Simulation summary

* monoclinic SrSnN2O8 [C2/m]: vdW-DF (remark: doubtful: it includes the strain energy of another functional's geometry) formation energy per atom -0.81 eV per atom